Simulation summary

| Formula | Symmetry | Case | Functional | Remark | Result |
|---|---|---|---|---|---|
| Pd3Cu | P6_3/mmc, hexagonal | (0001) face, 11.1 Å film | r²SCAN+SOC | - | density of electronic states g(E) within roughly 0.2 eV on either side of the Fermi level 1.198 states/eV per atom |
| Ti4Nb3 | I4/mmm | (110) surface, 9.2 Å film | DFT-PBEsol | - | density of electronic states g(E) within roughly 0.2 eV on either side of the Fermi level 1.565 states/eV per atom |
| Ca3La4 | - | (101)-oriented film, about 11 Å thick ({771} on the underlying cubic axes), with Li for the outermost Ca | DFT-r2SCAN | - | density of electronic states g(E) within roughly 0.2 eV on either side of the Fermi level 1.242 states/eV per atom |
| Cu5Al | P-62m, hexagonal | (10-10) face, 3.8 Å film | DFT-HSE06 | - | density of electronic states g(E) within roughly 0.2 eV on either side of the Fermi level 0.262 states/eV per atom |
| Y3Si | - | (010) film, about 14 Å thick | DFT-r2SCAN | - | density of electronic states g(E) within roughly 0.2 eV on either side of the Fermi level 1.100 states/eV per atom |
| 1T-niobium ditelluride | - | free-standing 2D crystal, 4 layers | DFT (LDA) | - | density of electronic states g(E) within roughly 0.2 eV on either side of the Fermi level 0.642 states/eV per atom |
| Sc5Pt4Zn | P4/mmm, tetragonal | (110) face, 9.4 Å film | DFT-PBEsol | - | density of electronic states g(E) within roughly 0.2 eV on either side of the Fermi level 0.669 states/eV per atom |
| YScCu | I4mm | (110) surface, 11.7 Å film | DFT-HSE06 | - | density of electronic states g(E) within roughly 0.2 eV on either side of the Fermi level 0.866 states/eV per atom |
| YbCuSb | P63mc | (11-20) surface, 8.9 Å film | DFT-PBEsol | doubtful | density of electronic states g(E) within roughly 0.2 eV on either side of the Fermi level 1.712 states/eV per atom |
| Sr3Au2Ga4 | C2/m, monoclinic | - | DFT-HSE06 | - | density of electronic states g(E) within roughly 0.2 eV on either side of the Fermi level 0.416 states/eV per atom |
| LaYAu4 | - | (101)-oriented film, about 10 Å thick, with Ag for the outermost Au | DFT-r2SCAN | - | density of electronic states g(E) within roughly 0.2 eV on either side of the Fermi level 0.530 states/eV per atom |
| RuRh3 | P4/mmm, tetragonal | (110) face, 7.5 Å film | DFT-PBEsol | - | density of electronic states g(E) within roughly 0.2 eV on either side of the Fermi level 1.637 states/eV per atom |
| PtPd3Bi8 | R-3 | (0001) surface, 11.7 Å film | optB88-vdW | - | density of electronic states g(E) within roughly 0.2 eV on either side of the Fermi level 0.461 states/eV per atom |
| Y2Ni2Ga | Immm, orthorhombic | (100) face, 8.3 Å film | vdW-DF-cx | - | density of electronic states g(E) within roughly 0.2 eV on either side of the Fermi level 0.858 states/eV per atom |
| PdAu6In2 | C2/m, monoclinic | (010) face, 8.2 Å film | DFT-PBEsol | doubtful | density of electronic states g(E) within roughly 0.2 eV on either side of the Fermi level 0.297 states/eV per atom |
| TiIrAl2 | I-4m2, tetragonal | (100) face, 5.8 Å film | DFT-HSE06 | - | density of electronic states g(E) within roughly 0.2 eV on either side of the Fermi level 0.445 states/eV per atom |
| LaGa3Al | I4mm, tetragonal | - | rMS-RPBEl | - | density of electronic states g(E) within roughly 0.2 eV on either side of the Fermi level 0.365 states/eV per atom |
| FeCo3Pd3 | Imm2, orthorhombic | (100) face, 5.3 Å film | DFT-PBEsol | - | density of electronic states g(E) within roughly 0.2 eV on either side of the Fermi level 1.111 states/eV per atom; spin polarization ratio near the Fermi energy -75.45 %; max. atomic spin moment m_s 3.047 μB |
| ScNbSi | P4/nmm, tetragonal | - | r²SCAN+rVV10 | - | density of electronic states g(E) within roughly 0.2 eV on either side of the Fermi level 0.922 states/eV per atom |
| ZrIrSi | Pnma, orthorhombic | (100) face, 13.0 Å film | DFT-r2SCAN | - | density of electronic states g(E) within roughly 0.2 eV on either side of the Fermi level 0.607 states/eV per atom |
| Nb4Ru | C2/m | - | DFT-r2SCAN | - | density of electronic states g(E) within roughly 0.2 eV on either side of the Fermi level 0.713 states/eV per atom |
| Ta3Ru4Al | P4/mmm, tetragonal | (110) face, 6.5 Å film | r²SCAN+SOC | - | density of electronic states g(E) within roughly 0.2 eV on either side of the Fermi level 0.682 states/eV per atom |
| Ti3TaIn2C2 | P3m1, trigonal | (11-20) face, 7.8 Å film | DFT-PBEsol | - | density of electronic states g(E) within roughly 0.2 eV on either side of the Fermi level 0.716 states/eV per atom |
| TaMo2Si6 | C2/m, monoclinic | (110) face, 8.5 Å film | DFT-r2SCAN | - | density of electronic states g(E) within roughly 0.2 eV on either side of the Fermi level 0.411 states/eV per atom |
| AuAg4Sn | - | (010)-oriented film, about 9 Å thick (on the ordered crystal's own axes), with In for the outermost Sn | DFT-r2SCAN | - | density of electronic states g(E) within roughly 0.2 eV on either side of the Fermi level 0.368 states/eV per atom |
| Nb8W | I4/mmm | (110) surface, 13.8 Å film | DFT-PBEsol | - | density of electronic states g(E) within roughly 0.2 eV on either side of the Fermi level 1.234 states/eV per atom |
| Mg2Sc3Cu | P4/mmm, tetragonal | (110) face, 9.2 Å film | WC | - | density of electronic states g(E) within roughly 0.2 eV on either side of the Fermi level 1.246 states/eV per atom |
| Co2Ni3As2 | - | (010) film, about 11 Å thick (on the ordered crystal's own axes), with Fe for the outermost Co | DFT-HSE06 | - | density of electronic states g(E) within roughly 0.2 eV on either side of the Fermi level 0.299 states/eV per atom; spin polarization ratio near the Fermi energy 10.97 %; max. atomic spin moment m_s 3.148 μB |
| Pt2PdGe4 | R-3m, rhombohedral | (11-20) face, 7.9 Å film | AM05 | - | density of electronic states g(E) within roughly 0.2 eV on either side of the Fermi level 0.408 states/eV per atom |
| TiCo4Ge6 | I-42m, tetragonal | (100) face, 9.1 Å film | r²SCAN+rVV10 | - | density of electronic states g(E) within roughly 0.2 eV on either side of the Fermi level 0.410 states/eV per atom; spin polarization ratio near the Fermi energy 8.43 %; max. atomic spin moment m_s 1.684 μB |
| Nb2AuC | R3m, rhombohedral | (11-20) face, 9.4 Å film | DFT-r2SCAN | - | density of electronic states g(E) within roughly 0.2 eV on either side of the Fermi level 0.573 states/eV per atom |
| Ag3Cu | P4/nmm, tetragonal | (100) face, 8.5 Å film | DFT-r2SCAN | - | density of electronic states g(E) within roughly 0.2 eV on either side of the Fermi level 0.348 states/eV per atom |